First-principles data

NbMn4In [F-43m], Pb substituting for In, 1 in 4 by PBEsol+DMFT → largest long-lived d-shell local moment in the paramagnetic state 1.015 Bohr magnetons, instantaneous d-shell moment (maximum over sites) 2.239 Bohr magnetons